Simulation summary

According to optB88-vdW//rev-vdW-DF2, CH$_{3}$NH(ads) → CH$_{3}$N(ads) + H(ads) on Al-terminated Al$_{3}$Ti(110) (remark: the same calculation in rev-vdW-DF2 missed its lab check) has an energy barrier for the surface reaction from the adsorbed initial state of 0.87 eV.
At the r²SCAN+rVV10 level, one Zn atom on free-standing monolayer h-BN with a four-atom hole (one N and its three neighbours) whose 6 rim atoms are replaced by O (remark: this method missed its lab check) shows a −ΔE$_{ads}$ at the most stable site, relative to the free atom of 0.20 eV, an E$_{TS}$ (through-sheet penetration, free atom = 0) of 1.09 eV, an energy relative to bulk Zn at its deepest site of 1.49 eV, an energy relative to bulk Zn at the transition state for passing through of 2.78 eV, an energy of the most strongly bound site measured from the adatom state on the pristine sheet of -0.06 eV and an energy relative to an adatom on the pristine sheet at the transition state for passing through of 1.23 eV.
According to transition-state theory on r²SCAN+rVV10, the reaction SiMe2(NMe2)2 → SiMe2(NMe2)* + NMe2* (SiMe2(NMe2)2 = bis(dimethylamino)dimethylsilane) on amorphous TiO$_{2}$ with 4.1×10¹⁴ OH/cm² (lateral cell area 1.46 nm², under 10 Pa of gas) (remark: this method missed its lab check on sticking probabilities; a lower path may exist; one patch of a glass that a learned potential made; the product can fall back, so it assumes a further step that takes 1 s; with estimated vibrations) has a log10 of the site-normalized net reaction rate in s⁻¹ at 150 °C, with competing channels neglected of -3.2, a log10 of the site-normalized net reaction rate in s⁻¹ at 250 °C, with competing channels neglected of -6.0, a log10 of the site-normalized net reaction rate in s⁻¹ at 350 °C, with competing channels neglected of -8.0 and a log10 of the site-normalized net reaction rate in s⁻¹ at 450 °C, with competing channels neglected of -9.4.
At the r²SCAN+rVV10 level, the band of the Si-O stretch of OH bonded to Si (mixed with the bend of OH bonded to Si; motion of the slab's own bonds; 4 modes per cell) at the reacting site before the step O-H* + Hf(MeCp)2Me(OMe) → O-Hf(MeCp)2(OMe)* + CH4 on OH-terminated α-cristobalite SiO$_{2}$(101) with 4.9 single Si-OH groups per nm² (1.6 nm² surface cell) (remark: such values missed their lab check in r2SCAN+rVV10) shows a lowest harmonic frequency in the band of 891 cm-1 and a max. harmonic freq. in the band of 952 cm-1.